Compound & Case & Method & Remark & O 1s BE shift (initial state only) vs. mean O BE of the defect-free film [eV] & O 1s binding energy shift without final-state effects, relative to the same atom in the absence of the defect [eV] \\
\hline
a-InGaZnO$_{4}$ (low density, 4.75 g/cc) & O atom (neighbours Ga at 1.87 Å (which has 4 O), In at 2.11 Å (4 O), In at 2.12 Å (5 O); 3.29 Å from the defect) at an O vacancy (charge 0; the missing O was bonded to 3 In and 1 Ga; nearest metals In at 1.6 Å, In at 2.2 Å, In at 2.5 Å, Ga at 2.6 Å and Zn at 3.4 Å) & r²SCAN & not checked against measurements; a learned potential made the glass; with the core hole its sign may differ & -0.15 & -0.55 \\